{"formula": "O_i in a-Ga-Zn-O (Ga:Zn = 1:1)", "case": "relative to (1/2)O2 with EF at the CB minimum, site whose relaxed q = 0 state is a peroxy group, bonds in Å: first O to Ga 1.93 and Zn 2.02, second O to Zn 1.96 and 1.96", "xc": "HISS", "remark": "a learned potential made the glass; not checked against measurements, and a related check on crystals missed; a single hole may be bound too weakly; one site in one model; may include the glass's own relaxation", "formation energy in charge state -1 [eV]": -0.22}
{"formula": "HfH(NH) adsorbed on the Hf/N termination of HfN(100)", "xc": "rev-vdW-DF2", "remark": "this method missed its lab check", "formation energy w.r.t. Hf(s) + NH3(g) + H2(g) [eV]": -1.12}
{"formula": "Ir(100) with adsorbed SiHOC(CH3)(CHC(CH3)(O))", "xc": "r2SCAN+rVV10//rev-vdW-DF2", "remark": "the same calculation in rev-vdW-DF2 missed its lab check", "formation energy with CH4(g), H2O(g), SiH4(g) and H2(g) as reference species [eV]": 1.25}
{"formula": "SiH3SiH2SiH2 adsorbed on the O-precovered (12.9 nm⁻²), Si-terminated (112) surface of tetragonal WSi2", "case": "supercell area of 1.24 nm²", "xc": "optB88-vdW//rev-vdW-DF2", "remark": "the same calculation in rev-vdW-DF2 missed its lab check on clean surfaces; the surface itself rearranges; may include a further rebuilding of the surface", "E_form using SiH4 gas and H2 gas as references [eV]": -0.68, "change in adsorption energy relative to the clean surface (positive = weaker binding) [eV]": 0.41}
{"formula": "near-interface oxygen interstitial in SiO2/4H-SiC(11-20)", "case": "0.4 Å into the amorphous SiO2 from interface 2, bonded to 1 C + 2 Si at charge 0, bonded to 2 Si at charge -2, Fermi level at the VBM of 4H-SiC, against O2 molecules", "xc": "HISS", "remark": "one site in one model; its rebonding leaves an atom further out short of a bond; not checked against measurements", "defect formation energy in charge state -2 [eV]": 5.09}
{"formula": "adsorbed Al(CH2CHCH2) on Al-terminated Ni2Al3(10-11)", "xc": "r2SCAN+rVV10//rev-vdW-DF2", "remark": "the same calculation in rev-vdW-DF2 missed its lab check", "formation energy w.r.t. Al(s) + CH4(g) + H2(g) [eV]": 2.59}
{"formula": "H_i in a-In-Sn-O (In:Sn = 9:1)", "case": "site-averaged, Fermi level at the conduction band minimum (n-type limit), ½H2 reference", "xc": "DD-PBE0", "remark": "a learned potential made the glass; not checked against measurements; some of its traps are shallow in r2SCAN, and may ionise in a larger cell", "formation energy in charge state -1 [eV]": 1.11}
{"formula": "Ga-vacancy defect near the interface of a pseudomorphically strained Al0.25Ga0.75N epilayer on GaN(0001)", "case": "1.0 Å into the Al0.25Ga0.75N from interface 2, the N face, (000-1), of GaN against Al0.25Ga0.75N, at a site bonded to 4 N, Fermi level at the VBM of GaN, against α-Ga", "xc": "HISS", "remark": "one site in one model; the defect moves or rebonds away from this site; not converged with the cell's size; a hybrid's energy for a metal is a doubtful reference; not checked against measurements", "defect formation energy in charge state +3 [eV]": 5.12}
{"formula": "atomic Al adsorbate/Pt(111) system", "xc": "rev-vdW-DF2", "remark": "this method missed its lab check", "formation energy relative to Al(s) [eV]": -1.63}
{"formula": "CHCHCC adsorbed on the Rh (100) facet", "xc": "RPBE//rev-vdW-DF2", "remark": "the same calculation in rev-vdW-DF2 missed its lab check", "E_form using CH4 gas and H2 gas as references [eV]": 5.35}
{"formula": "interstitial H near the interface of amorphous HfO2 on monolayer WS2", "case": "0.4 Å into the monolayer WS2 from interface 1, bonded to 1 O at charge +1, bonded to 1 Hf at charge -1, Fermi level at the VBM of monolayer WS2, against H2 molecules", "xc": "HSE06+D3(BJ)", "remark": "one site in one model; its depth differs with its charge; not checked against measurements", "defect formation energy in charge state -1 [eV]": 2.39}
{"formula": "substitutional nitrogen (N_O) near the interface in an amorphous HfO2-on-InGa3Zn2O8 stack, both layers amorphous", "case": "5.5 Å into the amorphous HfO2 from interface 1, at a site bonded to 4 Hf, Fermi level at the VBM of amorphous InGa3Zn2O8, against N2 molecules and O2 molecules", "xc": "r2SCAN", "remark": "one site in one model; includes a wider rearrangement of the stack; not checked against measurements", "defect formation energy in charge state +3 [eV]": 0.33, "defect formation energy in charge state +2 [eV]": 1.59, "defect formation energy in charge state +1 [eV]": 3.67}